a single B dopant replacing a host atom 5.2 Å under the Rh(110) surface (B relaxes off the site) was studied in rev-vdW-DF2 (remark: this method missed its lab check on pure metals), where its substitution energy (B taken from gaseous BH3 minus 3/2 H2, Rh returned to solid Rh) equals -0.07 eV. Hf0.5Zr0.5O2 in the tetragonal P42/nmc structure with Gd replacing 6.25% of the cations, charge-balanced by vacancies on 1.56% of the O sites (clamped to the polar phase's (001) plane at +1% biaxial strain, in its own lowest orientation, one quasi-random Hf15Zr15Gd2O63 cell) was studied in r2SCAN+rVV10 (remark: the tetragonal cell is distorted, and is tetragonal only on average), where its density equals 8.076 g/cm³ and its effective polar phonon frequency equals 244 cm-1. Within r2SCAN+rVV10, a nonpolar o-phase (Pbcn) Hf0.5Zr0.5O2 (100) film with 6 layers of metal ions and vacuum on both sides (indexed on a 4.9 × 5.7 × 5.2 Å cell, Hf and Zr in alternate planes, at -1.5% biaxial strain, bare) (remark: not checked against measurements; it may have no barrier to the lower form; only metastable) is found to have a mean bond length in cation layer 1 (counted from the face with the higher vacuum level) of 2.033 Å, a mean bond length in cation layer 2 (counted from the face with the higher vacuum level) of 2.086 Å, a mean bond length in cation layer 3 (counted from the face with the higher vacuum level) of 2.088 Å, a mean bond length in cation layer 4 (counted from the face with the higher vacuum level) of 2.092 Å, a mean bond length in cation layer 5 (counted from the face with the higher vacuum level) of 2.139 Å and a mean bond length in cation layer 6 (counted from the face with the higher vacuum level) of 2.058 Å. an extra Ru atom in amorphous Al2SiO5 (charge 0, mean over cells' lowest sites) was studied in r2SCAN (remark: a learned potential made the glass), where its Bader charge of Ru equals 0.14 e and its net spin moment equals 0 μB. the dissociative attachment of a free electron to WO2(OH) (gas phase, products WO(OH)⁻ and O) was studied in ωB97M-V//ωB97X-D3(BJ) (remark: not checked against measurements; a ground state's spin is unsure), where its thermochemical threshold energy at 0 K equals 5.57 eV. Within LDA, perovskite-type SrTiO3 ((001) film at -1% biaxial strain, space group I4cm, pseudocubic axes a ≤ b, single domain at 0 K and fixed strain) (remark: the same calculation in r2SCAN+rVV10 missed its lab check; functionals disagree on how polar it is; seems to include a switch that may be irreversible; the cell is polar, so this may be a frozen ferroelectric's response; omits the quantum motion that keeps real SrTiO3 non-polar) is found to have a permittivity between fields of ±1 MV/cm (normal to the film) of 223, a polarization induced by 1 MV/cm (normal to the film, in the stiffer sense) of 13.24 μC/cm² and an energy density stored at 1 MV/cm (normal to the film, in the stiffer sense) of 4.81 J/cm³. heavily doped GaAs (F-43m) with 3.7% substitution of As by S ([S] = 8.1×10²⁰ cm⁻³) (periodic array of neutral dopants, at the undoped r2SCAN lattice, no spin-orbit coupling) was studied in LAK on r2SCAN geometries (remark: not checked against measurements; the sampled k-points may miss some valleys), where its Fermi level above the conduction band edge (undoped host with as many electrons in jellium) equals 0.617 eV. benzotriazole adsorbed on amorphous SiO2 with 4.1 OH per nm² (coverage 0.69 per nm², intact) was studied in r2SCAN+rVV10 (remark: one small patch, and a learned potential made the glass; the surface is metastable, as it has a lower form), where its deformation energy of the surface equals 0.24 eV, its deformation energy of the adsorbate equals 0.03 eV, its interaction energy of the deformed adsorbate and surface equals -1.71 eV and its nonlocal dispersion term of the adsorption energy equals -0.54 eV. The reaction RuCp2 → C10H9Ru* + H* (by C-H scission; RuCp2 = bis(cyclopentadienyl)ruthenium) at a full inhibitor layer of butylphosphonic acid (bound by BuPO3H2 → PC4H10O3* + ½ H2; 5.4 per nm²), less one molecule per cell, on clean Cu(111) surface (1.48 nm² cell, gas at 10 Pa) was studied in transition-state theory on optB88-vdW//r2SCAN+rVV10 (remark: not checked against measurements; a higher saddle may lie on the way; an unconfirmed saddle; assumes that the H is carried off; the inhibitors move aside, over an unknown barrier; the reference layer relaxed to a lower form; with estimated vibrations), where its log10 of the net rate per site in s⁻¹, ignoring competing reactions (150 °C) equals -39.3, its log10 of the net rate per site in s⁻¹, ignoring competing reactions (250 °C) equals -31.7 and its log10 of the net rate per site in s⁻¹, ignoring competing reactions (350 °C) equals -26.6. Within r2SCAN+rVV10, the reaction O-H* + SiH2Cl2 → O-SiH2Cl* + HCl (first ligand exchange) on Si(100)-(2×1):OH,H (1 OH + 1 H per dimer, all OH on one side of the row) (1.18 nm² cell) (remark: its k-points omit Γ, so the gap may be too wide) is found to have a lowest unoccupied level of the slab (after the step, with any gaseous product gone, relative to vacuum) of -3.44 eV. Within transition-state theory on r2SCAN+rVV10, the reaction C5H13O3Si* + H2 → C5H14O3Si + H* at a full inhibitor layer of trimethoxy(propyl)silane (bound by Si(nPr)(OMe)3 + H* → SiC5H13O2* + CH4O; 2.5 per nm²) on amorphous HfO2 with 6.7 OH per nm² (1.19 nm² cell, gas at 10 Pa) (remark: this method missed its lab check on layers' densities and losses; a higher saddle may lie on the way; an approximate top, which may be no true saddle; an unconfirmed saddle; one patch of a glass that a learned potential made; the reference surface relaxed to a lower form; the saddle may be that of another motion; with estimated vibrations) is found to have a Arrhenius activation energy of the reaction from the adsorbed state (250 °C) of 1.66 eV, a log10 of the prefactor of the reaction from the adsorbed state in s⁻¹ (250 °C) of 9.7, a log10 of the rate constant of the reaction from the adsorbed state in s⁻¹ (250 °C) of -6.3, a log10 of the reverse rate constant in s⁻¹ (250 °C) of 12.8 and a log10 of the reaction probability per collision (250 °C) of -20.5. Within r2SCAN, a vacancy of Ga in InGaZnO4 (space group P2/m) (with its cations ordered, in its lowest form at each charge) (remark: not checked against measurements) is found to have a relaxation volume (charge -3, Fermi level at the valence band top) of 3.2 Å³, a relaxation volume (charge -3, Fermi level at the conduction band bottom) of -6.3 Å³, a slope of the formation energy with tensile biaxial strain in the (001) plane (charge -3, Fermi level at the valence band top) of -248 meV/% and a slope of the formation energy with tensile strain under uniaxial stress along [100] (charge -3, Fermi level at the valence band top) of -36 meV/%.